2H-moly disulfide, Ce replacing Mo
functional: r²SCAN+rVV10
remark: the spin is unsure
number of unpaired electrons (q = -1): 1
number of unpaired electrons (q = -2): 0.0
m_loc(Ce), q = -1, PAW-sphere projection: 0.11 μB

antiferroelectric lead(II) zirconate, Ca replacing Zr
functional: DFT-r2SCAN
number of unpaired electrons (q = -1): 1
number of unpaired electrons (q = -2): 0.0

α-aluminium trifluoride, C replacing F
functional: DFT-r2SCAN
remark: the spin is unsure
number of unpaired electrons (q = +3): 0.0
number of unpaired electrons (q = +2): 1
number of unpaired electrons (q = +1): 0.0
number of unpaired electrons (q = 0): 1
number of unpaired electrons (q = -1): 2
number of unpaired electrons (q = -2): 1

β-trisilicon tetranitride (space group P6₃/m), interstitial Al atom
functional: DFT-r2SCAN
remark: the spin is unsure; a lower state may be missing
number of unpaired electrons (q = +3): 0.0
number of unpaired electrons (q = +2): 1
number of unpaired electrons (q = +1): 0.0
number of unpaired electrons (q = -3): 0.0
number of unpaired electrons (q = -4): 1
number of unpaired electrons (q = -5): 0.0

wurtzite GaN (space group P63mc), interstitial Ta
functional: DFT-r2SCAN
remark: the spin is unsure; a lower state may be missing; the guest may have taken a host atom's site
number of unpaired electrons (q = +4): 1
number of unpaired electrons (q = +3): 0.0
number of unpaired electrons (q = +2): 1
m_loc(Ta), q = +4, PAW-sphere projection: 0.15 μB
m_loc(Ta), q = +2, PAW-sphere projection: 0.67 μB

Al₇ScN₈ (space group Cm), Be replacing Al, ordered alloy, Wyckoff position 2a, coordinated by 4 N at an average distance of 1.91 Å
functional: DFT-r2SCAN
number of unpaired electrons (q = +1): 0.0
number of unpaired electrons (q = 0): 1
number of unpaired electrons (q = -1): 0.0

CaF2 (space group Fm-3m), P on Ca's site
functional: DFT-r2SCAN
number of unpaired electrons (q = +3): 0.0
number of unpaired electrons (q = +1): 0.0
number of unpaired electrons (q = 0): 1
number of unpaired electrons (q = -1): 0.0
number of unpaired electrons (q = -2): 1
number of unpaired electrons (q = -3): 0.0

tungstenite (tungsten(IV) sulfide) (space group P6₃/mmc), Bi replacing S
functional: r²SCAN+rVV10
number of unpaired electrons (q = 0): 1
number of unpaired electrons (q = -1): 0.0
m_loc(Bi), q = 0, PAW-sphere projection: 0.22 μB